DFT results

Compound; Space group; Method; Bulk modulus B_0 [GPa]
Ca2SrNAs; P4/mmm; DFT (PBEsol); 60
Ca2ScBiO6; R-3; DFT (PBEsol); 125